Na2Mn2CrS6 [C2/m] was studied in r2SCAN, where its magnetic moment at the Mn site equals 3.47 μ_B and its magnetic moment at the Cr site equals 2.74 μ_B.
HfFeRh4Zn2 [P4/mmm] was studied in r2SCAN, where its magnetic moment at the Hf site equals -0.09 μ_B, its magnetic moment at the Fe site equals 3.43 μ_B and its magnetic moment at the Rh site equals 0.34 μ_B.
EuAg [Pnma] was studied in r2SCAN, where its magnetic moment at the Eu site equals 6.93 μ_B.
Cs3CePu2Te6 [C2/m, #12] was studied in r2SCAN+rVV10, where its magnetic moment at the Ce site equals 1.05 μ_B and its magnetic moment at the Pu site equals 4.97 μ_B.